At the r2SCAN ΔSCF on r2SCAN+rVV10 geometries level, a surface Mg atom (bonded to 5 O, and to N of the adsorbate; 0.2 Å above the adsorbate-free surface's top heavy atom; one of 3 alike) beside intact adsorbed Ti(NMe2)4 on bare MgO(100) (coverage 0.71 per nm²) (remark: its lab check passed, but had no case like this; its calibration, in a metal, may not carry over) shows a binding energy Eb of the magnesium 2p3/2 level with respect to the vacuum level of the surface without adsorbates (calibrated to one measured line) of 53.51 eV.